Calculated properties

Within vdW-DF-cx, Ir2ZnGa (Fm-3m) is found to have a stiffness matrix element C44 of 125.4 GPa, a Poisson's ratio (Voigt–Reuss–Hill average) of 0.300, an aggregate compressional wave velocity V_P of 4.910 km/s, a polycrystalline transverse sound velocity of 2.623 km/s and an elastic Debye temperature θ_D of 364.0 K.
Within EAM (force field), Ti3MoCu2 (P-3m1) is found to have a stiffness matrix element C44 of 33.25 GPa, a Poisson's ratio (Voigt–Reuss–Hill average) of 0.332, an aggregate compressional wave velocity V_P of 5.118 km/s, a polycrystalline transverse sound velocity of 2.567 km/s and an elastic Debye temperature θ_D of 342.6 K.
Zr6GeP2 (P-62m) was studied in SevenNet-0 (machine-learned potential), where its stiffness matrix element C44 equals 52.64 GPa, its Poisson's ratio (Voigt–Reuss–Hill average) equals 0.352, its aggregate compressional wave velocity V_P equals 5.424 km/s, its polycrystalline transverse sound velocity equals 2.593 km/s and its elastic Debye temperature θ_D equals 323.1 K.
CaLa2MnO6 (R-3) was studied in MACE-MPA-0 (machine-learned potential), where its stiffness matrix element C44 equals 32.55 GPa, its Poisson's ratio (Voigt–Reuss–Hill average) equals 0.356, its aggregate compressional wave velocity V_P equals 5.550 km/s, its polycrystalline transverse sound velocity equals 2.623 km/s and its elastic Debye temperature θ_D equals 369.6 K.
Within SevenNet-l3i5 (machine-learned potential), Sc3O (R-3c) is found to have a stiffness matrix element C44 of 40.98 GPa, a Poisson's ratio (Voigt–Reuss–Hill average) of 0.322, an aggregate compressional wave velocity V_P of 7.182 km/s, a polycrystalline transverse sound velocity of 3.677 km/s and an elastic Debye temperature θ_D of 471.6 K.
Within EAM (force field), Ti4FePd3 (P4/mmm) is found to have a stiffness matrix element C44 of 63.50 GPa, a Poisson's ratio (Voigt–Reuss–Hill average) of 0.371, an aggregate compressional wave velocity V_P of 4.815 km/s, a polycrystalline transverse sound velocity of 2.178 km/s and an elastic Debye temperature θ_D of 290.0 K.
Within MACE-MPA-0 (machine-learned potential), Pu2O2Te (P-3m1) is found to have a stiffness matrix element C44 of 57.57 GPa, a Poisson's ratio (Voigt–Reuss–Hill average) of 0.291, an aggregate compressional wave velocity V_P of 3.725 km/s, a polycrystalline transverse sound velocity of 2.022 km/s and an elastic Debye temperature θ_D of 247.5 K.
MgZrAu (P-62m) was studied in SevenNet-l3i5 (machine-learned potential), where its stiffness matrix element C44 equals 33.53 GPa, its Poisson's ratio (Voigt–Reuss–Hill average) equals 0.424, its aggregate compressional wave velocity V_P equals 3.739 km/s, its polycrystalline transverse sound velocity equals 1.358 km/s and its elastic Debye temperature θ_D equals 168.2 K.
Sr4Ir4Ga2PbGe (I4mm) was studied in PET-OMAD-S (machine-learned potential), where its stiffness matrix element C44 equals 26.24 GPa, its Poisson's ratio (Voigt–Reuss–Hill average) equals 0.205, its aggregate compressional wave velocity V_P equals 3.181 km/s, its polycrystalline transverse sound velocity equals 1.937 km/s and its elastic Debye temperature θ_D equals 222.2 K.
V4C3 (R-3m) was studied in MACE-MPA-0 (machine-learned potential), where its stiffness matrix element C44 equals 121.6 GPa, its Poisson's ratio (Voigt–Reuss–Hill average) equals 0.305, its aggregate compressional wave velocity V_P equals 9.121 km/s, its polycrystalline transverse sound velocity equals 4.835 km/s and its elastic Debye temperature θ_D equals 751.4 K.
Within PET-OMat-S (machine-learned potential), Fe6O (P-31m) (remark: doubtful: the cell is unstable against strain in DFT) is found to have a stiffness matrix element C44 of 29.25 GPa, a Poisson's ratio (Voigt–Reuss–Hill average) of 0.382, an aggregate compressional wave velocity V_P of 3.924 km/s, a polycrystalline transverse sound velocity of 1.713 km/s and an elastic Debye temperature θ_D of 239.4 K.
CsBe4As3 (P4/mmm) was studied in SevenNet-0 (machine-learned potential), where its stiffness matrix element C44 equals 20.34 GPa, its Poisson's ratio (Voigt–Reuss–Hill average) equals 0.298, its aggregate compressional wave velocity V_P equals 3.960 km/s, its polycrystalline transverse sound velocity equals 2.124 km/s and its elastic Debye temperature θ_D equals 263.8 K.
ZrTaGaC (P-3m1) was studied in PET-MAD-S 1.6 (machine-learned potential), where its stiffness matrix element C44 equals 124.4 GPa, its Poisson's ratio (Voigt–Reuss–Hill average) equals 0.234, its aggregate compressional wave velocity V_P equals 5.597 km/s, its polycrystalline transverse sound velocity equals 3.300 km/s and its elastic Debye temperature θ_D equals 436.2 K.
Within MACE-MPA-0 (machine-learned potential), La2ErAg (I4/mmm) is found to have a stiffness matrix element C44 of 26.85 GPa, a Poisson's ratio (Voigt–Reuss–Hill average) of 0.271, an aggregate compressional wave velocity V_P of 3.035 km/s, a polycrystalline transverse sound velocity of 1.700 km/s and an elastic Debye temperature θ_D of 180.5 K.
Within Stillinger-Weber (force field), CdHg5SSe5 (P3m1) is found to have a stiffness matrix element C44 of 19.22 GPa, a Poisson's ratio (Voigt–Reuss–Hill average) of 0.323, an aggregate compressional wave velocity V_P of 3.258 km/s, a polycrystalline transverse sound velocity of 1.667 km/s and an elastic Debye temperature θ_D of 184.1 K.
CdZn3Se4 (P-4m2) was studied in PET-OMat-S (machine-learned potential), where its stiffness matrix element C44 equals 32.14 GPa, its Poisson's ratio (Voigt–Reuss–Hill average) equals 0.304, its aggregate compressional wave velocity V_P equals 4.042 km/s, its polycrystalline transverse sound velocity equals 2.144 km/s and its elastic Debye temperature θ_D equals 243.7 K.
Co3Cu (P63/mmc) was studied in PET-OMat-S (machine-learned potential), where its stiffness matrix element C44 equals 72.78 GPa, its Poisson's ratio (Voigt–Reuss–Hill average) equals 0.306, its aggregate compressional wave velocity V_P equals 5.828 km/s, its polycrystalline transverse sound velocity equals 3.084 km/s and its elastic Debye temperature θ_D equals 460.1 K.
Within PET-OMat-S (machine-learned potential), HfTi5Ga4 (P4/m) is found to have a stiffness matrix element C44 of 93.44 GPa, a Poisson's ratio (Voigt–Reuss–Hill average) of 0.264, an aggregate compressional wave velocity V_P of 5.447 km/s, a polycrystalline transverse sound velocity of 3.084 km/s and an elastic Debye temperature θ_D of 397.2 K.
Within PET-OMAD-S (machine-learned potential), Mg3Lu4Ga (P4/mmm) is found to have a stiffness matrix element C44 of 49.35 GPa, a Poisson's ratio (Voigt–Reuss–Hill average) of 0.293, an aggregate compressional wave velocity V_P of 3.390 km/s, a polycrystalline transverse sound velocity of 1.835 km/s and an elastic Debye temperature θ_D of 212.9 K.
Sc3Ni2Cu (P-3m1) was studied in MACE-MPA-0 (machine-learned potential), where its stiffness matrix element C44 equals 46.75 GPa, its Poisson's ratio (Voigt–Reuss–Hill average) equals 0.307, its aggregate compressional wave velocity V_P equals 5.419 km/s, its polycrystalline transverse sound velocity equals 2.859 km/s and its elastic Debye temperature θ_D equals 374.1 K.
Within PET-MAD-S 1.6 (machine-learned potential), Pb5C3Ge2 (P3m1) is found to have a stiffness matrix element C44 of 23.85 GPa, a Poisson's ratio (Voigt–Reuss–Hill average) of 0.308, an aggregate compressional wave velocity V_P of 3.260 km/s, a polycrystalline transverse sound velocity of 1.716 km/s and an elastic Debye temperature θ_D of 198.4 K.
Within PET-OMat-S (machine-learned potential), Ni4ZnGaN2 (P-6m2) is found to have a stiffness matrix element C44 of 66.07 GPa, a Poisson's ratio (Voigt–Reuss–Hill average) of 0.351, an aggregate compressional wave velocity V_P of 5.317 km/s, a polycrystalline transverse sound velocity of 2.549 km/s and an elastic Debye temperature θ_D of 386.7 K.
Ru3Ag2Co7 (P3m1) was studied in PET-OMat-S (machine-learned potential), where its stiffness matrix element C44 equals 59.62 GPa, its Poisson's ratio (Voigt–Reuss–Hill average) equals 0.287, its aggregate compressional wave velocity V_P equals 5.229 km/s, its polycrystalline transverse sound velocity equals 2.856 km/s and its elastic Debye temperature θ_D equals 404.6 K.
Within DFT (r2SCAN), TaFe4Hg (F-43m) is found to have a stiffness matrix element C44 of 98.34 GPa, a largest atomic spin magnetic moment of 2.547 μB, a Poisson's ratio (Voigt–Reuss–Hill average) of 0.263, an aggregate compressional wave velocity V_P of 4.466 km/s, a polycrystalline transverse sound velocity of 2.533 km/s and an elastic Debye temperature θ_D of 349.8 K.